DFT results

NbSnS2Se2 [P-6m2], at 2 GPa by TPSS → average DOS within approximately ±0.2 eV of the Fermi level 0.553 states/eV per atom
D022 VNi3 [I4/mmm] by rev-vdW-DF2 → average DOS within approximately ±0.2 eV of the Fermi level 0.682 states/eV per atom, mean magnitude of the group velocity on the Fermi surface 2.696 10⁵ m/s
Co2MnNiB2 [Fmm2], +1.5% shear strain between [001] and [100] by DFT-PBEsol → average DOS within approximately ±0.2 eV of the Fermi level 0.997 states/eV per atom, DOS spin polarization near E_F -40.25 %, max. atomic spin moment m_s 2.302 μB, strain energy 0.718 meV/atom, shear stress σ_s 1.788 GPa
AgGa2SbSe2 [I-4m2] by DFT-PBEsol → average DOS within approximately ±0.2 eV of the Fermi level 0.062 states/eV per atom, Hill-averaged shear modulus G_H 21.02 GPa, Young's modulus (Voigt–Reuss–Hill average) 56.01 GPa, c11 89.33 GPa, c12 30.47 GPa, c13 46.52 GPa
ScAuC2 [Amm2], on the lattice of ScNiC2 by DFT-PBEsol → average DOS within approximately ±0.2 eV of the Fermi level 0.229 states/eV per atom, mean magnitude of the group velocity on the Fermi surface 4.442 10⁵ m/s, isotropically averaged Drude plasma energy 3.669 eV, directionally averaged resistivity–mean free path product 19.24 10⁻¹⁶ Ω m²
Ti4C2PS [P-6m2] by hybrid DFT (HSE06) → average DOS within approximately ±0.2 eV of the Fermi level 0.322 states/eV per atom
HfAgSn2 [P4/mmm] by WC → average DOS within approximately ±0.2 eV of the Fermi level 0.464 states/eV per atom, mean magnitude of the group velocity on the Fermi surface 5.618 10⁵ m/s
V3Mo5 [P4/mmm], P = 8 GPa by DFT-PBEsol (remark: doubtful: the average over energy may be far from the value at the Fermi level itself, and can even change the other way) → average DOS within approximately ±0.2 eV of the Fermi level 0.545 states/eV per atom
TiPtAl2 [P4/mmm] by TM → average DOS within approximately ±0.2 eV of the Fermi level 0.357 states/eV per atom, mean magnitude of the group velocity on the Fermi surface 3.792 10⁵ m/s
Cu2HgPbSe4 [I-42m] by hybrid DFT (HSE06) → average DOS within approximately ±0.2 eV of the Fermi level 0.037 states/eV per atom
Sn2Si7C [R3m], +1.5% biaxial strain in the (0001) plane, other dimensions held by r²SCAN+SOC → average DOS within approximately ±0.2 eV of the Fermi level 0.061 states/eV per atom
Mn2CoZn [P4mm], at 2.5 GPa by DFT (LDA) → average DOS within approximately ±0.2 eV of the Fermi level 1.018 states/eV per atom, mean magnitude of the group velocity on the Fermi surface 1.552 10⁵ m/s, DOS spin polarization near E_F 31.52 %, max. atomic spin moment m_s 2.987 μB